Computed values

Bi11O16(PO4) (space group P1); r²SCAN; mean Bader basin volume (Bi): 20.6 Å³; mean Bader basin volume (P): 2.9 Å³; mean Bader basin volume (O): 15.2 Å³
Ti3PtN (space group Cmcm); r²SCAN; electrons per atom (filled shells, Ti 3d): 2.7; band centre from the Fermi level (filled shells, Ti 3d): -2.33 eV; electrons per atom (filled shells, Pt 5d): 8.8; band centre from the Fermi level (filled shells, Pt 5d): -4.27 eV; electrons per atom (filled shells, N 2p): 4.2; band centre from the Fermi level (filled shells, N 2p): -5.35 eV
MgAg2Ga3 (space group Pmc21); r²SCAN; volume: 17.7 Å³ per atom
Zn2MnO3 (space group Cc); r2SCAN+U shifted to the HSE06 gap; refractive index at 589 nm (nearly perpendicular to the bc plane): 2.15; refractive index at 589 nm (along b): 2.19; refractive index at 589 nm (at 5° from c): 2.26
Nb5VRu2 (space group I4/mmm); r²SCAN; electrons per atom (filled shells, Nb 4d): 4.2; band centre from the Fermi level (filled shells, Nb 4d): -2.37 eV; electrons per atom (filled shells, V 3d): 3.9; band centre from the Fermi level (filled shells, V 3d): -1.31 eV; electrons per atom (filled shells, Ru 4d): 7.2; band centre from the Fermi level (filled shells, Ru 4d): -3.08 eV
ZnSb2 (space group P43212), 121Sb nuclear gamma resonance (NGR) spectrum; r2SCAN+rVV10; mean isomer shift against InSb: -0.22 mm/s
MnP2S6 (space group C2/c); r²SCAN; mean electron mass: 2.10 electron masses
TiNb3Cr8 (space group P3m1); r²SCAN; nearest neighbours (Cr–Cr): 2.38 Å; nearest neighbours (Nb–Cr): 2.82 Å; nearest neighbours (Ti–Cr): 2.84 Å